formula, symmetry, case, functional, surface energy [J/m2]
VCr2Ga (100), Ama2, "terminated by half a layer of Cr, with VCrGa, pattern: 1 of 2 that end so beneath", DFT-r2SCAN, 2.00
Lu2ZnO4 (311), C2/m, "terminated by 2 Lu, with ZnO4 beneath", DFT-r2SCAN, 1.06
Ca2ScSbO6, P21/c, "(10-1) surface, ending in O over O and O", DFT-r2SCAN, 1.47
Sr5V3O13, P63/m, "(10-11) surface, ending in half a plane of O over half a plane of Sr, O, half a plane of O and SrVO", DFT-r2SCAN, 0.69
FeB2O4 (011), P-1, "B-terminated, with 2 O beneath", r²SCAN+U, 0.46
Ba3NF3 (100), P21/m, "F-terminated, with Ba beneath", DFT-r2SCAN, 0.26
ZrNi4Ag (110), F-43m, "terminated by half a layer of Ni, with ZrNi2Ag beneath", DFT-r2SCAN, 2.38
SrIr2As2 (101), I4/mmm, "As-terminated, with Ir beneath", DFT-r2SCAN, 0.82
Na6(PO4)2·H2O (001), C2/c, "O-terminated, with Na beneath", DFT-r2SCAN, 0.52
GdB6 (110), Pm-3m, "terminated by half a layer of GdB2, with 2 B beneath", DFT-r2SCAN, 1.80
Cu2MgSiTe4 (110), I-42m, "terminated by half a layer of Cu, with Te beneath", r²SCAN+rVV10, 0.68
RbCrO3Cl (001), P21/c, "O-terminated, with RbCrCl beneath", DFT-r2SCAN, 0.15